Simulation summary

| crystal | symmetry | system | theory | remark | net magnetic moment μ [Bohr magnetons per atom] | lab value |
|---|---|---|---|---|---|---|
| TiNb₃O₈ | P3̄m1 | - | rev-vdW-DF2 | - | 0.25 | - |
| rhombohedral LaFeO3 | R-3c | +2% uniaxial strain along [11-20] | DFT (r2SCAN) | doubtful: the cells may differ in a second way, such as a distortion that only some of them made, so their differences needn't come from the stated change | 0.99 | unstrained LaFeO3 (orthorhombic perovskite, Pnma): saturation moment per atom 0.0088 μB (single crystal, in a saturating field, weak ferromagnetic moment of canted antiferromagnet, bulk) |
| VW₃O₈ | Immm | uniaxial strain ∥ [001]: -1.2% | DFT (PBEsol) | doubtful: the cell isn't fully relaxed | 0.00 | - |
| TaMo₃Se₆Te₂ | P3m1 | - | DFT (LDA) | - | 0.00 | - |
| Cu₂CoAl₃ | P4/mmm | - | LDA+SOC | - | 0.04 | - |
| TaFe₂B | Cmcm | - | DFT (LDA) | - | 0.62 | - |
| RuNiPd₄ | Amm2 | - | DFT (PBEsol) | - | 0.32 | - |
| Hf₅MoCo₄ | P4/mmm | strained +1.5% in shear between [100] and [001] | DFT (r2SCAN) | - | 0.33 | - |